DFT results

[r²SCAN] La3Au4Si4 [#71]: E_f = -0.8 eV atom⁻¹
[GGA-PBE] Sm2Rh15 [#166]: E_f = -0.2 eV atom⁻¹
[r2SCAN+rVV10] Fe2Si3 [#123]: E_f = -0.3 eV atom⁻¹
[r²SCAN] Sr4Co2Fe2O11 [#166]: E_f = -2.2 eV atom⁻¹
[GGA-PBE] Ru3Sb2TeS3 [Pc]: E_f = -0.4 eV atom⁻¹
[r2SCANh] LuBeTaO5 [C2/c]: E_f = -3.3 eV atom⁻¹
[r2SCAN+rVV10] Cs2ThBr6 [Fm-3m]: E_f = -2.1 eV atom⁻¹
[HSE06] Li2SiP2 [#122]: E_f = -0.6 eV atom⁻¹